Computed values

AlBN2 (P3m1), -3.6% biaxial strain in the (0001) plane | HSE06@PBE | computed energy gap: 5.0 eV
calcite lutetium borate (R-3c) | HSE06@PBE | computed energy gap: 6.9 eV